{"formula": "MnLi₂O₃", "sg": "C2/m, no. 12", "xc": "PBEsol", "remark": "not the ground state", "Mn-site bond length averaged over the 3 nearest neighbours [angstrom]": 1.681}